DFT results

Formula	System	Theory	Remark	Result
OH⁻ attack on a Ga(OH)<sub>2</sub>(H<sub>2</sub>O)-PH<sub>2</sub> cluster representing GaP with Ga–P bond rupture in aqueous medium	3 additional explicit water molecules, 1 M etchant, hydrolysis	r2SCAN-D4/SMD//B3LYP-D4	this method missed its lab check; in ωB97M-V/SMD it lies below a neighboring minimum, so is no barrier from that side; includes the metal's uptake of water; the metal may hold too few waters	G(TS2) − G(separated reactants) for H transfer at 25 °C 1.6 kJ mol⁻¹
unsupported 8-cation-layer ZrO<sub>2</sub> (112) slab cleaved from the tetragonal P42/nmc phase	planes indexed using lattice constants 3.6, 3.6, 5.2 Å, after adsorption of 3 H<sub>2</sub>O on each face of the 37 Å² cell	one-shot HSE06 on r2SCAN+rVV10 orbitals and geometries	not checked against measurements; it may have no barrier to the lower form; some molecules are loosely bound and turn easily; sensitive to the arrangement of H; only metastable; the k-mesh can miss a band edge	E<sub>vac</sub> − E<sub>CBM</sub>(bulk) averaged over both faces 2.16 eV